{"formula": "trigonal Ga6NTa10", "sg": "P-31m", "case": "germanium substituting for gallium, 1 in 12", "xc": "r2SCAN+SOC", "remark": "doubtful: the average over energy may be far from the value at the Fermi level itself, and can even change the other way", "density of electronic states g(E) within roughly 0.4 eV on either side of the Fermi level [states/eV per atom]": 0.332}
{"formula": "BaSrSn2F12", "sg": "R-3m", "xc": "WC", "remark": "doubtful: it includes the strain energy of another functional's geometry", "ΔEf [eV per atom]": -3.20}
{"formula": "Sc2InS", "sg": "R-3m", "xc": "r²SCAN", "ΔEf [eV per atom]": -1.35}
{"formula": "tetragonal Au2In", "sg": "I4/mmm", "xc": "r²SCAN", "lattice constant a [angstrom]": 3.723, "c [angstrom]": 8.417}